Calculated properties

| Crystal | Space group | Case | Theory | Remark | Result |
|---|---|---|---|---|---|
| boron nitride | F-43m, #216 | C on the N site paired with Mg on the B site, charge +1, spin 1/2, about C1 symmetry, nucleus: B with 4 N at 1.53 to 1.56 Å, 1.53 Å from the atom with the most spin, mean of 2 alike | r²SCAN on HSE06 geometries | probably depends on the cell's size; in a test radical the isotropic part was over 25% off the all-electron value | a$_{iso}$(¹¹B) -13.6 MHz; b(¹¹B) (A∥ = a + 2b) 1.20 MHz |
| protolytic elimination of HCl from RuCl₂(CO)₃ + CH₃OH to form Ru(CH₃O)Cl(CO)₃ in the gas phase | - | - | ωB97X-D3(BJ) | - | entropy change of the reaction at 298 K and 1 bar -18.4 J/(mol K); zero-point energy difference (products minus reactants) -9.7 kJ/mol |
| CO* on Mo(321) at a CO precoverage of 9.0 nm⁻² | - | 1.11 nm² of surface per periodic cell | rev-vdW-DF2 | this method missed its lab check on clean surfaces; the surface itself rearranges; the layer rearranges into a lower form than its reference; the search may have missed a lower arrangement of the layer | adsorption energy E$_{ads}$ (negative = bound) -1.27 eV; adsorption energy penalty vs. the clean surface (positive = weaker binding) 0.96 eV |
| SiO$_{2}$-covered 4H-SiC(1-100) | - | Si dangling bond (backed by three C) (charge +1; 0.6 Å into the 4H-SiC from the interface; nearest its centre are Si at 0.0 Å, C at 1.8 Å and C at 1.8 Å) in a stack | PBEsol on HSE06 geometries | atoms' shifts narrowly missed their lab check; one small model of the interface | defect-induced Si 2p core-level binding-energy shift without final-state effects, for an individual atom 0.0 Å from the defect centre 1.77 eV; mean initial-state C 1s core-level shift (CLS) in binding energy due to the defect for 3 atoms at 1.8 Å from its centre 1.06 eV; mean initial-state Si 2p core-level shift (CLS) in binding energy due to the defect for 2 atoms at 2.8 Å from its centre 0.74 eV; defect-induced Si 2p core-level binding-energy shift without final-state effects, for an individual atom 2.9 Å from the defect centre 0.61 eV; defect-induced Si 2p core-level binding-energy shift without final-state effects, for an individual atom 3.0 Å from the defect centre 0.69 eV; mean initial-state Si 2p core-level shift (CLS) in binding energy due to the defect for 4 atoms at 3.1 Å from its centre 0.58 eV |